[r²SCAN+rVV10] InZn₂RbCl₆ [C2/c, #15]: volume = 28.0 Å³ per atom
[r²SCAN + spin-orbit coupling] C₁₃H₁₀F₃NO₂ [P1̄, #2]: valence spin splitting = 0.00 meV, valence spin splitting coefficient α = 0.00 eV Å, conduction spin splitting = 0.00 meV, conduction spin splitting coefficient α = 0.00 eV Å
[r²SCAN shifted to the HSE06 gap + spin-orbit coupling] NbCuBi₂O₆ [P2₁/c, #14]: refractive index at 589 nm (at 25° from c) = 2.74, refractive index at 589 nm (along b) = 2.76, refractive index at 589 nm (at 54° from a) = 2.89
[r²SCAN] GaFe₃Si₂ [P6/mmm, #191]: shear modulus = 97.6 GPa, Young's modulus = 241 GPa, Poisson ratio = 0.23, density = 6.01 g/cm³, hydrostatic bulk modulus = 150 GPa, universal anisotropy index = 0.22
[r²SCAN] La2Pd3Zn4Sn [P-4m2]: states at the Fermi level = 0.56 per eV per atom
[r²SCAN+rVV10] V₂Cs₄O₃S₄ [Pnma, #62]: nearest neighbours (V–O) = 1.63 Å, nearest neighbours (V–S) = 2.15 Å, nearest neighbours (Cs–O) = 2.98 Å
[HSE06] SnThLi₂Br₈ [P1̄, #2]: calculated least direct gap = 3.82 eV, calculated band gap with spin-orbit coupling = 3.67 eV, calculated least direct gap with spin-orbit coupling = 3.73 eV
[r²SCAN] MgScB₄ [P6/mmm, #191] (remark: metallic, and in good metals electrons carry most of the heat): electronic thermal conductivity by Wiedemann Franz at 300 K = 67 W/(m K), bulk over shear modulus = 1.17, longitudinal sound speed = 10.7 km/s, transverse sound speed = 6.78 km/s, mean sound speed = 7.46 km/s, Debye temperature = 1037 K, minimum lattice thermal conductivity = 2.9 W/(m K)
[r²SCAN+U shifted to the HSE06 gap] TiNb3O2Cl7 [C2/c]: refractive index at 589 nm (along b) = 2.38, refractive index at 589 nm (at 37° from c) = 2.42, refractive index at 589 nm (at 31° from a) = 2.55
[r²SCAN] KTaN2 [I-42d]: hole mass (in the ab plane) = 0.94 m_e, hole mass (along c) = 1.7 m_e
[r²SCAN+rVV10 shifted to the HSE06 gap] SnPb₂BaBr₈ [P2/m, #10]: refractive index at 589 nm (at 14° from c) = 2.20, refractive index at 589 nm (along b) = 2.23, refractive index at 589 nm (at 15° from a) = 2.25
[r²SCAN] Ga₃Pt₁₂V [P4/mmm, #123]: electrons per atom (filled shells, V 3d) = 3.7, band centre from the Fermi level (filled shells, V 3d) = -2.42 eV, electrons per atom (filled shells, Pt 5d) = 8.9, band centre from the Fermi level (filled shells, Pt 5d) = -3.61 eV, electrons per atom (filled shells, Ga 4s) = 1.3, band centre from the Fermi level (filled shells, Ga 4s) = -6.90 eV
[r²SCAN+rVV10] MgSrK₂Br₆ [P2₁/c, #14]: electron density of states mass = 0.34 m_e, effective density of conduction states at 300 K = 5e+18 per cm³, distance to the next conduction band = 0.47 eV, hole mass = 7.2 m_e, hole density of states mass = 11 m_e, effective density of valence states at 300 K = 9.6e+20 per cm³
[r²SCAN+rVV10] PuInCl₅ [C2/c, #15]: electron density of states mass = 8.5 m_e, effective density of conduction states at 300 K = 6.2e+20 per cm³, distance to the next conduction band of its spin = 0.00 eV, distance to the conduction bottom of the other spin = 1.18 eV, hole mass = 4.6 m_e, hole density of states mass = 3.9 m_e
[r²SCAN+rVV10] NiS₆F₂ [C2/m, #12]: nearest neighbours (Ni–F) = 1.79 Å, nearest neighbours (S–S) = 2.02 Å
[r²SCAN+U+rVV10] Fe₂MgKCl₈ [C2/m, #12]: magnetisation = 0.33 T, spin polarisation at Fermi level = -100 %
[r²SCAN] Er₅Si₃ [P6₃/mcm, #193]: interband ε2 (0.5 eV) = 26, interband ε2 (0.75 eV) = 22, interband ε2 (1 eV) = 17, interband ε2 (1.25 eV) = 18, interband ε2 (1.5 eV) = 19, interband ε2 (2 eV) = 18
[r²SCAN] BiNiY [P6₃mc, #186]: calculated band gap = 0.00 eV
[r²SCAN+U] MnAg₂F₆ [P4₂/mnm, #136]: electron mass (in the ab plane) = 1.0 m_e
[r²SCAN+rVV10] InTl₂RbBr₆ [R3̄, #148]: distance to the next valence band = 0.21 eV
[r²SCAN+rVV10] Sn₃Sr₁₄As₁₂ [R3, #146]: bulk over shear modulus = 1.60, longitudinal sound speed = 4.02 km/s, transverse sound speed = 2.35 km/s, mean sound speed = 2.60 km/s, Debye temperature = 251 K, minimum lattice thermal conductivity = 0.51 W/(m K)
[r²SCAN] Co₆TbGe₆ [P6/mmm, #191]: unscreened plasma energy of free electrons = 2.13 eV, lowest plasmon = 19.00 eV, sunlight absorbed by an opaque piece = 46 %, daylight through a 10 nm film = 25 %, mean interband ε2 from 800 to 2500 nm = 43
[r²SCAN] Ca2Ge(PO4)2·2H2O [P-1]: quadrupole coupling size (Ge) = 18.9 MHz, highest NQR line (Ge) = 3.02 MHz, field gradient Vzz (P) = -1.84 ×10²¹ V/m², field gradient's asymmetry (P) = 0.64
[r²SCAN] PdMgSr [P4/nmm, #129]: quadrupole coupling size (Mg) = 0.953 MHz, highest NQR line (Mg) = 0.286 MHz, field gradient Vzz (Pd) = -3.37 ×10²¹ V/m², field gradient's asymmetry (Pd) = 0.00, quadrupole coupling size (Pd) = 53.8 MHz, highest NQR line (Pd) = 16.1 MHz
[r²SCAN] In₅ZnLa [P4/mmm, #123]: permittivity at 633 nm (ε1) = -17, permittivity at 633 nm (ε2) = 20
[r²SCAN] AlZr₅ [Cm, #8]: mean Bader charge (Zr) = 0.22 e, mean Bader charge (Al) = -1.08 e
[r²SCAN+rVV10] AuRbPSe₂S [C2/m, #12]: mean Bader basin volume (Rb) = 27.1 Å³, mean Bader basin volume (Au) = 29.8 Å³, mean Bader basin volume (P) = 13.1 Å³, mean Bader basin volume (Se) = 29.6 Å³, mean Bader basin volume (S) = 32.5 Å³
[r²SCAN+U] BaMn₂O₉P₂ [C2, #5]: calculated least direct gap slope with log volume = -1.96 eV, log moment slope with log volume = 0.09, hydrostatic bulk modulus = 56.4 GPa
[r²SCAN] Gd2YTaO7 [Cmcm]: electron density of states mass = 5.9 m_e, effective density of conduction states at 300 K = 3.6e+20 per cm³, distance to the next conduction band of its spin = 0.00 eV, hole mass = 2.0 m_e, hole density of states mass = 2.2 m_e, effective density of valence states at 300 K = 8.3e+19 per cm³
[r²SCAN] In₂AuSr₂ [Amm2, #38]: permittivity at 633 nm (ε1) = -5.5, permittivity at 633 nm (ε2) = 7.6
[r²SCAN] Zn₄PdNi [C2/m, #12]: reflectance (450 nm) = 53 %, reflectance (550 nm) = 57 %, reflectance (633 nm) = 62 %, reflectance (650 nm) = 63 %
[r²SCAN+rVV10 shifted to the HSE06 gap] NpTl₂NaCl₆ [C2/m, #12]: refractive index at 589 nm (along b) = 1.86, refractive index at 589 nm (along a) = 1.87, refractive index at 589 nm (perpendicular to the ab plane) = 1.91